{"formula": "C6H6S6", "sg": "P21/c, #14", "case": "under 6 GPa pressure", "xc": "r²SCAN", "remark": "doubtful", "hole effective mass m_h* harmonically averaged over directions [m0]": 1.834}
{"formula": "BiSbTe3", "case": "two-dimensional (2D) nanosheet", "xc": "GGA-PBEsol", "hole effective mass m_h* harmonically averaged over directions [m0]": 0.469}
{"formula": "BaBiSe2F", "sg": "P4/nmm, #129", "case": "+0.5% [110] uniaxial strain", "xc": "AM05", "remark": "doubtful", "hole effective mass m_h* harmonically averaged over directions [m0]": 1.786}
{"formula": "SbOBr", "sg": "P4/nmm", "case": "+4.5% biaxial strain in the (001) plane", "xc": "r2SCAN+rVV10", "remark": "doubtful", "hole effective mass m_h* harmonically averaged over directions [m0]": 0.860}
{"formula": "YbIn2O4", "sg": "C2/m", "case": "+1.5% shear strain between [0001] and [1-100]", "xc": "r²SCAN", "remark": "4f levels left out", "hole effective mass m_h* harmonically averaged over directions [m0]": 1.677, "strain energy per atom [meV atom⁻¹]": 0.348, "shear stress [GPa]": 0.509}
{"formula": "P4SeO7", "sg": "P-1", "xc": "r2SCAN+D3(BJ)", "remark": "doubtful", "hole effective mass m_h* harmonically averaged over directions [m0]": 2.178}
{"formula": "ordered PbSn2ZnSe0.5S3.5", "sg": "P1, #1", "xc": "r²SCAN", "hole effective mass m_h* harmonically averaged over directions [m0]": 0.644}
{"formula": "C10H18", "sg": "P21/c, #14", "case": "under 1 GPa pressure", "xc": "r2SCAN+D3(BJ)", "hole effective mass m_h* harmonically averaged over directions [m0]": 2.093}
{"formula": "ordered K0.4Na0.6Br", "sg": "C2/m, #12", "xc": "SCAN", "remark": "doubtful", "hole effective mass m_h* harmonically averaged over directions [m0]": 1.377}
{"formula": "Al2Se3S2", "sg": "Cm, #8", "case": "+2% [010] uniaxial strain", "xc": "r²SCAN", "hole effective mass m_h* harmonically averaged over directions [m0]": 3.345, "strain energy per atom [meV atom⁻¹]": 2.781, "uniaxial stress (tension positive) [GPa]": 1.919}
{"formula": "C4H10N4O2", "sg": "P21/c, #14", "case": "under +1.8% shear between [010] and [001]", "xc": "rVV10", "remark": "doubtful", "hole effective mass m_h* harmonically averaged over directions [m0]": 4.680}
{"formula": "AgBC4N4 (silver tetracyanoborate)", "sg": "P-43m, #215", "case": "+0.8% [001] uniaxial strain", "xc": "DFT-LDA", "remark": "doubtful", "hole effective mass m_h* harmonically averaged over directions [m0]": 5.385}
{"formula": "ordered Sc0.5Ga0.5N", "sg": "Cm, #8", "case": "same cell size and shape as ScAlN2", "xc": "DFT-LDA", "hole effective mass m_h* harmonically averaged over directions [m0]": 0.337}
{"formula": "ordered CuIn0.5Ga0.5S2", "sg": "I-42m, #121", "case": "under 1.5 GPa pressure", "xc": "GGA-PBEsol", "hole effective mass m_h* harmonically averaged over directions [m0]": 0.219}
{"formula": "PdSiS", "sg": "Pca21, #29", "xc": "GGA-PBEsol", "hole effective mass m_h* harmonically averaged over directions [m0]": 0.367}
{"formula": "GeO2 (germania)", "sg": "C2/m, #12", "case": "+0.5% [001] uniaxial strain", "xc": "GGA-PBEsol", "remark": "doubtful", "hole effective mass m_h* harmonically averaged over directions [m0]": 3.534}
{"formula": "AlGaN2", "sg": "P3m1", "xc": "SCAN", "hole effective mass m_h* harmonically averaged over directions [m0]": 0.681}
{"formula": "Be4CdSe2Te3", "sg": "R3m, #160", "xc": "SG4", "hole effective mass m_h* harmonically averaged over directions [m0]": 0.310}
{"formula": "PbClI", "sg": "Pnma, #62", "xc": "LDA (VWN)", "remark": "doubtful", "hole effective mass m_h* harmonically averaged over directions [m0]": 1.623}
{"formula": "LaLiCdAs2", "sg": "P3m1, #156", "case": "+0.75% (0001) biaxial strain", "xc": "SCAN", "hole effective mass m_h* harmonically averaged over directions [m0]": 0.252}
{"formula": "NaGaCl3Br", "sg": "P1", "xc": "GGA-PBEsol", "hole effective mass m_h* harmonically averaged over directions [m0]": 1.988, "G_Hill [GPa]": 2.85, "polycrystalline Young's modulus (Hill) [GPa]": 7.46, "Poisson's ratio ν_H in the Hill approximation": 0.311, "longitudinal acoustic velocity (polycrystalline average) [km/s]": 1.999}
{"formula": "Cs2PbF2Cl4", "sg": "I4/mmm, #139", "xc": "r²SCAN", "remark": "doubtful", "hole effective mass m_h* harmonically averaged over directions [m0]": 1.434}
{"formula": "C6H2Br2N2O", "sg": "P212121, #19", "case": "under 2 GPa pressure", "xc": "r2SCAN+D3(BJ)", "remark": "doubtful", "hole effective mass m_h* harmonically averaged over directions [m0]": 6.011}
{"formula": "C12H10CuN12", "sg": "P-1", "case": "-1.5% biaxial strain in the (001) plane", "xc": "HSE06+D3(BJ)", "hole effective mass m_h* harmonically averaged over directions [m0]": 3.108, "max. atomic spin moment m_s [μ_B]": 0.747}